According to r2SCAN+rVV10, a 3-atom Sn cluster on Si(100)-(2×1), with one H on each dimer atom (lowest heaped or upright form) (remark: the heaped form may be barely stable, or a saddle) has a shortest intracluster Sn–Sn distance of 2.75 Å, a closest contact with a surface H atom of 2.19 Å, a total Bader charge of the cluster of 0.22 e, a net Hirshfeld spin moment of the cluster of 0.0 Bohr magnetons and a cluster/support interaction energy with the isolated cluster kept at its adsorbed geometry (positive for attraction) of 0.88 eV.
At the DFT (PBEsol) level, tin cluster (n = 5) on a bare RuO₂(110) substrate (minimum-energy piled-up or vertical arrangement) (remark: the slab's magnetism may be an artefact) shows a shortest intracluster Sn–Sn distance of 2.86 Å, a closest contact with a surface O atom of 2.06 Å, a total Bader charge of the cluster of 3.24 e, a net Hirshfeld spin moment of the cluster of 0.0 Bohr magnetons and a cluster/support interaction energy with the isolated cluster kept at its adsorbed geometry (positive for attraction) of 8.22 eV.